Simulation summary

r2SCAN+D3(BJ) predicts that HfTi2S5Se (P3m1, trigonal) (same cell size and shape as HfZr2S5Se) (remark: without LO-TO splitting) has a highest-frequency Γ mode without LO–TO splitting of 324 cm-1.

DFT-PBEsol gives Ni3In2Ge (P6/mmm, hexagonal) (same cell size and shape as Ni3In2Sn) (remark: without LO-TO splitting) a highest-frequency Γ mode without LO–TO splitting of 254 cm-1.

DFT-PBEsol gives Sc5InAlN7 (R3m, rhombohedral) (remark: without LO-TO splitting) a highest-frequency Γ mode without LO–TO splitting of 680 cm-1.

PET-OMAD-S (machine-learned potential) predicts that LaRu2Al2 (I4/mmm, tetragonal) (remark: without LO-TO splitting) has a highest-frequency Γ mode without LO–TO splitting of 356 cm-1.

DFT-r2SCAN predicts that RhGe2 (Fm-3m) (remark: without LO-TO splitting) has a highest-frequency Γ mode without LO–TO splitting of 183 cm-1.

MACE-MPA-0 (machine-learned potential) gives Nb4AlSiC2 (P-6m2) (remark: without LO-TO splitting) a highest-frequency Γ mode without LO–TO splitting of 509 cm-1.

PET-OMAD-S (machine-learned potential) gives Tl2SbBi (I-42d, tetragonal) (remark: without LO-TO splitting) a highest-frequency Γ mode without LO–TO splitting of 144 cm-1.

vdW-DF3-opt2 predicts that calcium thioaluminate (R-3m, rhombohedral) (+4.5% [1-100]/[0001] shear strain) (remark: without LO-TO splitting) has a highest-frequency Γ mode without LO–TO splitting of 575 cm-1.

DFT-PBEsol predicts that As2Te2Se (P21/m) (remark: without LO-TO splitting) has a highest-frequency Γ mode without LO–TO splitting of 220 cm-1.

rVV10 predicts that lithium fluorosulfonate (C2/m, monoclinic) (-1.5% equibiaxial strain in (001)) (remark: without LO-TO splitting) has a highest-frequency Γ mode without LO–TO splitting of 1265 cm-1.

DFT-r2SCAN predicts that Ba2MgCd3Ge4 (C222, orthorhombic) (remark: without LO-TO splitting) has a highest-frequency Γ mode without LO–TO splitting of 240 cm-1.

HISS+SOC predicts that Y2ZnGeO6 (R3, rhombohedral) (remark: without LO-TO splitting) has a highest-frequency Γ mode without LO–TO splitting of 732 cm-1.

DFT-r2SCAN gives tetragonal yttrium niobate (I41/a, tetragonal) (+0.75% uniaxial strain parallel to [001]) (remark: without LO-TO splitting) a highest-frequency Γ mode without LO–TO splitting of 802 cm-1. Experiment gives unstrained YNbO4 (M fergusonite (monoclinic), C2/c) a highest zone-centre phonon of 832 cm⁻¹ (Raman-active modes only, Raman spectroscopy).

DFT-PBEsol predicts that HgCd3S2Te2 (P3m1, trigonal) (same cell size and shape as HgZn3S2Te2) (remark: without LO-TO splitting) has a highest-frequency Γ mode without LO–TO splitting of 334 cm-1.

PET-OMAD-S (machine-learned potential) gives CuAuSn (I4/mmm) (+1.5% biaxial strain in the (001) plane) (remark: without LO-TO splitting) a highest-frequency Γ mode without LO–TO splitting of 179 cm-1.

EAM (force field) gives Co2Ni3Ag (P4/mmm) (+1.5% biaxial strain in the (001) plane) (remark: without LO-TO splitting) a highest-frequency Γ mode without LO–TO splitting of 293 cm-1.

DFT-r2SCAN predicts that M'-yttrium tantalate (P2/c, monoclinic) (+2% equibiaxial strain in (100)) (remark: without LO-TO splitting) has a highest-frequency Γ mode without LO–TO splitting of 810 cm-1. When unstrained YTaO4 (M' (modified monoclinic), P2/c) is measured, the highest zone-centre phonon is 818 cm⁻¹ (powder, Raman-active modes only, Raman spectroscopy).

DFT-HSE06 predicts that InAl5P6 (R3, rhombohedral) (same cell size and shape as InGa5P6) (remark: without LO-TO splitting) has a highest-frequency Γ mode without LO–TO splitting of 450 cm-1.

DFT-r2SCAN predicts that RhAsS (P213, cubic) (remark: without LO-TO splitting) has a highest-frequency Γ mode without LO–TO splitting of 384 cm-1.

PET-MAD-S 1.6 (machine-learned potential) predicts that Ga3Al2P2Bi3 (R3m) (remark: without LO-TO splitting) has a highest-frequency Γ mode without LO–TO splitting of 405 cm-1.

DFT-r2SCAN predicts that GaAlB2Sb4 (Pmm2) (remark: without LO-TO splitting) has a highest-frequency Γ mode without LO–TO splitting of 528 cm-1.

DFT-PBEsol predicts that Sn2Si3C3 (Pm, monoclinic) (remark: without LO-TO splitting) has a highest-frequency Γ mode without LO–TO splitting of 1023 cm-1.

PET-MAD-S 1.6 (machine-learned potential) predicts that Sr2La4Pd3Pt3 (I4/mmm, tetragonal) (remark: without LO-TO splitting) has a highest-frequency Γ mode without LO–TO splitting of 137 cm-1.

PET-MAD-S 1.6 (machine-learned potential) predicts that Ag2LuGaSe4 (I-4) (remark: without LO-TO splitting) has a highest-frequency Γ mode without LO–TO splitting of 232 cm-1.